Computed values

- ZrAuCu2Ni2 [Imm2]: LAK (remark: doubtful: the average over energy may be far from the value at the Fermi level itself, and can even change the other way) electronic DOS in a window of about ±0.4 eV centered on the Fermi energy 0.530 states/eV per atom
- monoclinic NiPdSr2As4 [Pm, #6]: r2SCAN (remark: doubtful: the average over energy may be far from the value at the Fermi level itself, and can even change the other way) electronic DOS in a window of about ±0.4 eV centered on the Fermi energy 0.374 states/eV per atom
- Ba2Au [I4/mmm], Sr substituting for Ba, 1 in 18: HSEsol electronic DOS in a window of about ±0.4 eV centered on the Fermi energy 0.754 states/eV per atom
- rhombohedral SrB2NbO6 [R-3, #148]: BEEF-vdW electronic DOS in a window of about ±0.4 eV centered on the Fermi energy 0.693 states/eV per atom
- triclinic Pd8PtAs2 [P-1, #2], neutral Pd vacancy (next to 2 As), 33-atom cell: HSE06 electronic DOS in a window of about ±0.4 eV centered on the Fermi energy 0.479 states/eV per atom
- cubic ZnAu7 [Fm-3m, #225], Zn-site Ag, 1 in 4: r2SCAN electronic DOS in a window of about ±0.4 eV centered on the Fermi energy 0.288 states/eV per atom
- tetragonal Au4MgSr2Si3 [P-4m2, #115], Si-site Ge (4-fold site), 1 in 12: r2SCAN electronic DOS in a window of about ±0.4 eV centered on the Fermi energy 0.367 states/eV per atom
- tetragonal AuLa2Sb4 [P-4m2, #115]: rSCAN electronic DOS in a window of about ±0.4 eV centered on the Fermi energy 0.431 states/eV per atom
- trigonal ordered Zr0.25Ti0.75V2 [P3m1, #156]: HSE06 (remark: doubtful: it relaxed to a cell whose proportions differ from the given one's by over 8%) electronic DOS in a window of about ±0.4 eV centered on the Fermi energy 0.977 states/eV per atom
- orthorhombic IrTi3O(110) surface [Cmcm, #63], 11.4 Å film: PBEsol electronic DOS in a window of about ±0.4 eV centered on the Fermi energy 0.865 states/eV per atom
- cubic Ga2Mg [Fd-3m, #227], neutral Ga vacancy, 48-atom cell: HSE06 electronic DOS in a window of about ±0.4 eV centered on the Fermi energy 0.363 states/eV per atom
- orthorhombic Al4AgPd3Y2 [C222, #21], Pd-site Pt (4-fold site), 1 in 9: PBEsol electronic DOS in a window of about ±0.4 eV centered on the Fermi energy 0.605 states/eV per atom